Simulation summary

formula  case  method  remark  quadrupole coupling C_Q of ¹¹⁵In [MHz]  field-gradient asymmetry η
non-crystalline In–Ga–Zn oxide with [In]:[Ga]:[Zn] = 10:1:1  In atom (neighbours O at 2.08, 2.11, 2.11, 2.24, 2.29 and 2.52 Å; nearest metal Ga at 3.18 Å; 2.52 Å from the defect) at interstitial H (charge +1; as a hydroxyl; nearest metals In at 2.5 Å, In at 2.6 Å, In at 2.7 Å, In at 2.9 Å and In at 3.1 Å)  LAK on r2SCAN geometries  such values missed their lab check, which had only other elements; a learned potential made the glass; includes a lasting rearrangement of the glass  -245  0.55